DFT results

With our DFT code (PBEsol), we obtain for HfO2: monoclinic HfO2 with 1 C and 2 F added, structure 595936 an energy relative to the initial configuration of -0.51 eV.

Calculations on lithium tetrachlorozincate (space group I$\bar{4}$2m, No. 121) with DD-RSH-CAM with spin-orbit coupling yield a calculated band gap E$_g$ of 8.88 eV.

Calculations on Ni$_3$OsIr$_4$ (space group P$\bar{4}$m2, No. 115) with DFT (r2SCAN) yield a formation energy of 0.06 eV per atom.

Calculations on CaYS$_2$ (space group R$\bar{3}$m, No. 166) with DFT (r2SCAN) yield a mean atomic volume of 21.9 Å3/atom.

Calculations on Si, doped with 10^19.75 cm⁻³ Ga and 10^16 cm⁻³ P, grown at 1100 °C with 10^−4 bar of hydrogen, annealed at 600 °C with our DFT code (r2SCAN) (remark: in holes, at the solubility limit) yield a log10 doping limit (cm⁻³) of 20.39.

With optB86b-vdW, we obtain for ZrBr (space group R-3m) a crystallographic density D$_x$ of 5.70 g/cc, an E$_{hull}$ (compound itself excluded from the hull) of -22 meV atom⁻¹ and a D(E$_F$) of 0.18 per eV per atom.

Calculations on Th$_3$Ir$_3$Sn$_2$Ge (space group Amm2, No. 38) with DFT (PBEsol) yield a net spin moment of 0.00 μ_B/atom.

Calculations on Zr2Ni2SnSb (space group P-4m2) with DFT (r2SCAN) yield a mean atomic volume of 19.0 Å3/atom.

With PBE bands corrected to HSE06 with PBE electron-phonon scattering, in an energy-diffusion equation, we obtain for a 9-µm-thick 4H-Al$_3$GaN$_4$ layer with a doping concentration of 2 × 10¹⁵ cm⁻³ a field strength for an electron impact ionisation rate of 10⁴ per cm of 6.31 MV/cm.

With r2SCAN+rVV10, we obtain for HfCl2F2 (space group I4/mmm) (remark: or more) a largest principal value of the conduction-band effective mass tensor of 50 m_0.

With DFT (PBEsol), we obtain for Al3GaAsSb3 on In2PAs at +0.45% strain, anion first a strain magnitude in the barrier of 0.303 %.

With r2SCAN+rVV10, we obtain for NaZr$_2$Pt$_3$ (space group Cmcm, No. 63) (spin-paired calculation) a mean atomic volume of 19.5 Å3/atom.

With r2SCAN+rVV10, we obtain for TlAlI$_4$ (space group P2$_1$/m, No. 11) a net spin moment of 0.00 μ_B/atom.

With Quantum ESPRESSO (ultrasoft), we obtain for the strained Rh/Co$_3$/Cu$_1$/Ag$_1$ heterostructure (ε = +0.5%) a work function W of 4.65 eV and a cap work of separation of 3.83 J m-2.

With our DFT code (PBE-D4), we obtain for Cd ZIF with Cl at position 2 and H at 4 and 5 an ε(0) of 2.08, a mass per unit volume of 1.06 g/cc and a diameter of the largest included sphere (D$_i$) of 12.4 angstrom.

Calculations on SnS, doped with 10^18 cm⁻³ Na, grown at 300 °C with anion share 1 and 10^−2 bar of hydrogen, annealed at 250 °C with VASP (PBEsol with hybrid band edges) (remark: hydrogen from H2 or its compound with the anion, whichever gives it the lower chemical potential; an upper limit) yield a common logarithm of the compensating charge per cubic centimetre of 12.